{"formula": "wurtzite SiGe", "sg": "P63mc", "xc": "r2SCAN meta-GGA", "V/N [Å³/atom]": 21.4}
{"formula": "Fe2PtNi5", "sg": "Pmmm", "case": "-1% biaxial strain in the (001) plane", "xc": "DFT (PBE)", "V/N [Å³/atom]": 11.7}